DFT results

SrPdGa3 in I4mm, No. 107, with the lattice vectors of SrPdAl3 by PBEsol => ρ0 × λ (∥ c) 15.42 10⁻¹⁶ Ω m²
CaMgPt2Al in I-4m2, No. 119 by r2SCAN => ρ0 × λ (∥ c) 11.48 10⁻¹⁶ Ω m²
Zr2Ag2GaAl in P-6m2 by r2SCAN => ρ0 × λ (∥ c) 5.396 10⁻¹⁶ Ω m²
Zr3Te in P4/mmm, No. 123 by r2SCAN => ρ0 × λ (∥ c) 10.89 10⁻¹⁶ Ω m²
LaRu2Ge2 in I4/mmm by PBEsol => ρ0 × λ (∥ c) 9.422 10⁻¹⁶ Ω m²
CaZr2Ag2 in I4/mmm, on the lattice of CaZr2Pt2 by PBEsol => ρ0 × λ (∥ c) 9.790 10⁻¹⁶ Ω m²
ZrNiSb in P63mc, No. 186, with the lattice vectors of TiNiSb by r2SCAN => ρ0 × λ (∥ c) 10.52 10⁻¹⁶ Ω m²
Si2CGe in P3m1, No. 156, +0.8% biaxial strain parallel to (0001) by PBEsol => ρ0 × λ (∥ c) 53.04 10⁻¹⁶ Ω m², energy difference ΔE with respect to the unstrained lattice 0.984 meV atom⁻¹, mean in-plane stress (negative in compression) 1.425 GPa
SrCoSi in P4/nmm, No. 129 by r2SCAN => ρ0 × λ (∥ c) 19.32 10⁻¹⁶ Ω m²
Hf3TiRh2 in P4/mmm, No. 123 by r2SCAN => ρ0 × λ (∥ c) 26.09 10⁻¹⁶ Ω m²
Hf2TiCN in R3m, No. 160 by PBEsol => ρ0 × λ (∥ c) 14.55 10⁻¹⁶ Ω m²
LaAl2SiSn in P3m1, No. 156 by PBEsol (remark: doubtful: two programs disagree under PBEsol) => ρ0 × λ (∥ c) 74.55 10⁻¹⁶ Ω m²
PdCu2Al3 in P4/mmm, No. 123 by PBEsol => ρ0 × λ (∥ c) 16.20 10⁻¹⁶ Ω m²
Sc2ZrAg3 in P4/mmm, No. 123, with the lattice vectors of Sc2ZrPd3 by r2SCAN => ρ0 × λ (∥ c) 11.53 10⁻¹⁶ Ω m²
Ba2MgAu in P3m1, No. 156 by r2SCAN => ρ0 × λ (∥ c) 18.91 10⁻¹⁶ Ω m²
CaRu2SiP in I4mm, on the lattice of SrRu2SiP by r2SCAN => ρ0 × λ (∥ c) 13.68 10⁻¹⁶ Ω m²
Ta5W in P4/mmm by PBEsol => ρ0 × λ (∥ c) 8.322 10⁻¹⁶ Ω m²
LuCuSn in P63mc, No. 186 by r2SCAN => ρ0 × λ (∥ c) 107.9 10⁻¹⁶ Ω m²
CaMgPd2Ga2 in P-3m1 by PBEsol => ρ0 × λ (∥ c) 19.55 10⁻¹⁶ Ω m²
ZrTaAg in P4/nmm, No. 129 by r2SCAN => ρ0 × λ (∥ c) 16.79 10⁻¹⁶ Ω m²
AlB2-type HfB2 in P6/mmm by r2SCAN => ρ0 × λ (∥ c) 23.19 10⁻¹⁶ Ω m²
Ba2CuN2 in I4/mmm, No. 139, with the lattice vectors of Ca2CuN2 by r2SCAN => ρ0 × λ (∥ c) 60.19 10⁻¹⁶ Ω m²
RuRh2Al3 in P4/mmm, on the lattice of RuCo2Al3 by PBEsol => ρ0 × λ (∥ c) 17.71 10⁻¹⁶ Ω m²
BaGa2Ge2 in I4/mmm, No. 139 by r2SCAN => ρ0 × λ (∥ c) 19.84 10⁻¹⁶ Ω m²
Ti4GaGe in P4/mmm, No. 123 by PBEsol => ρ0 × λ (∥ c) 42.39 10⁻¹⁶ Ω m²
MgZr2Ga in P4/mmm, No. 123 by PBEsol => ρ0 × λ (∥ c) 21.23 10⁻¹⁶ Ω m², Hill-averaged Poisson ratio 0.289, polycrystalline longitudinal elastic wave velocity vl 5.108 km/s, polycrystalline shear wave velocity 2.784 km/s, Debye temperature ΘD from the average sound velocity 344.4 K
Ag2Zr2Zn in I4/mmm, No. 139 by r2SCAN => ρ0 × λ (∥ c) 14.29 10⁻¹⁶ Ω m²
NbSiSb in P4/nmm, No. 129 by r2SCAN => ρ0 × λ (∥ c) 53.77 10⁻¹⁶ Ω m²
YTa2Si2C in P4/mmm, No. 123, with the lattice vectors of YMo2Si2C by PBEsol => ρ0 × λ (∥ c) 29.97 10⁻¹⁶ Ω m²
Ca2LaGaN in P4/mmm, No. 123 by r2SCAN => ρ0 × λ (∥ c) 17.57 10⁻¹⁶ Ω m²
LaCu3Al2 in P6/mmm, No. 191 by PBEsol => ρ0 × λ (∥ c) 9.653 10⁻¹⁶ Ω m², Hill-averaged Poisson ratio 0.312, polycrystalline longitudinal elastic wave velocity vl 4.949 km/s, polycrystalline shear wave velocity 2.589 km/s, Debye temperature ΘD from the average sound velocity 339.0 K
CaPtSi3 in I4mm, No. 107 by PBEsol => ρ0 × λ (∥ c) 19.11 10⁻¹⁶ Ω m²